{"formula": "MgZrN2", "sg": "P3m1", "xc": "HSE06 hybrid DFT", "lattice thermal conductivity in its best direction at 300 K by the Boltzmann equation in HSE06 [W/(m K)]": 24.24}
{"formula": "Ti3GaN", "sg": "Cmcm", "xc": "r2SCAN meta-GGA", "magnetic moment [μB/atom]": 0.0}
{"formula": "(C5H5NBr)(BF4)", "sg": "C2/c", "xc": "r2SCAN meta-GGA", "formation energy [eV/atom]": -1.0}
{"formula": "La2Co2AlC", "sg": "Immm", "xc": "r2SCAN meta-GGA", "volume [Å³/atom]": 19}